DFT results

compound; system; theory; remark; transition-state energy ETS referenced to an isolated neutral DB, H₂(g) and a hole at the silicon valence band edge [eV]; energy of the final state with respect to the bare neutral dangling bond, a free H₂ molecule and a hole at the silicon valence band maximum [eV]
a Si dangling bond (backed by two Si and one O) near the interface of SiO2 on Si(001); 1.2 Å into the Si from interface 1, total charge +1, reaction: Si-H + H on an anion → bare Si + H2; HSE; "one path at one site in one model; this method missed its lab check"; 0.23; -0.34